Calculated properties

We ran ωB97M-V//ωB97X-D3(BJ) on the vapor-phase elimination of atomic F from RhF$_4$ to give RhF$_3$ (remark: not checked against measurements) and found that its BDE at 0 K is 2.54 eV.

When (0001) intrinsic stacking fault of type I2 with an Cu interstitial in GaN (P6$_3$mc) (defect charge of +1) is calculated with r2SCAN, the Q$_{Bader}$(Cu), lowest-energy fault site is 0.45 e, the d$_{min}$(Cu–X) at the minimum-energy site in the fault, X = any neighbouring atom is 2.015 Å, the copper Bader net charge away from the fault (bulk-like site) is 0.46 e and the nearest-neighbor distance of Cu far from the fault is 1.99 Å.

We ran ωB97X-D3(BJ) on gaseous Pt(cod)⁻ (doublet, anion of: (1,5-cyclooctadiene)platinum) and found that its Hirshfeld partial charge on platinum is -0.50 e, its Hirshfeld charge on the 1,5-cyclooctadiene ligand is -0.50 e, its Hirshfeld spin density on Pt is 0.89 and its Hirshfeld spin population on the 1,5-cyclooctadiene ligand is 0.11.

We ran r²SCAN+rVV10 on one N2 molecule in amorphous SiOCN (hydrogen content 11 at.%, cell composition Si$_{40}$O$_{40}$N$_{18}$C$_{10}$H$_{14}$) (lowest-energy interstitial site of one cell, centre 2.97 Å from the nearest pristine host atom, shortest contact with the host N···H 2.47 Å, static configuration) (remark: the glass is a bond-switching model; for the intact gas, which may also react with the glass) and found that its highest harmonic eigenfrequency of the guest with the glass immobilised is 2490 cm^-1, its rigid-host harmonic frequency ω of guest mode 2 (in descending order of frequency) is 120 cm^-1, its ω$_{harm}$ of the guest (3rd highest mode, fixed host) is 90 cm^-1, its ω$_{harm}$ of the guest (4th highest mode, fixed host) is 60 cm^-1, its ω$_{harm}$ of the guest (5th highest mode, fixed host) is 50 cm^-1 and its ω$_{harm}$ of the guest (6th highest mode, fixed host) is 40 cm^-1.